crystal & space group & functional & V/N [Å³/atom] \\
\hline
CsAlTe2 & C2/c & DFT-HSE06 & 42.9 \\
Ag2Cu4Al & R3m & DFT-r2SCAN & 13.8 \\
CaMg2AsP & Cmmm & GAM & 22.2 \\
FrCsTeCl6 & F-43m & MS2 & 33.7 \\
Li2SnF6 & P321 & SevenNet-l3i5+D3(BJ) (machine-learned potential) & 11.6 \\
HfTiPd2Cu2Al2 & P-4m2 & DFT-r2SCAN & 14.9 \\
Fe3As & Pm-3m & MACE-MPA-0 (machine-learned potential) & 12.1 \\
Sr4Ir2NiPtGa8 & Cm & DFT-PBEsol & 20.7 \\
La3Ag2NiGaSn2 & Amm2 & SevenNet-l3i5 (machine-learned potential) & 24.8 \\
HfTiCrSi2 & Cmmm & DFT-r2SCAN & 15.0 \\
Ba2SrAg & Pnma & r2SCAN+SOC & 47.8 \\
IrNi2RuCu2 & C2/m & MACE-MPA-0 (machine-learned potential) & 12.5 \\
Au4Ag3In2 & C2/m & DFT-r2SCAN & 18.3 \\
Sr3LaIn4 & P4/mmm & HSEsol & 31.7 \\
Zr2PtGe & P21/m & DFT-PBEsol & 18.9 \\
HfTa4C3N & Cm & DFT-r2SCAN & 12.3 \\